Calculated properties

[r2SCAN] CuTiPS₅ (P1̄, triclinic): density = 2.85 g/cm³, energy above competing phases = -28 meV/atom, cohesive energy = 4.13 eV/atom
[r2SCAN] Co9Ge4H2 (Fmm2), (100) surface: surface energy = 1.08 J/m²
[r2SCAN] ordered Cd₀.₅Zn₀.₅Se (P4̄m2, tetragonal): volume = 25.6 Å³ per atom
[DD-r²SCANH with spin-orbit coupling] CdIn3AsTe4 (P1): calculated band gap = 1.26 eV